When the (100) surface of RhAg2Zn5 in I4/mmm (5.9 Å film) is calculated with DFT-r2SCAN, the mean distance to the nearest neighbour is 2.613 Å, the distance between the film's outermost nuclei is 4.175 Å and the shortest distance between two atoms is 2.522 Å.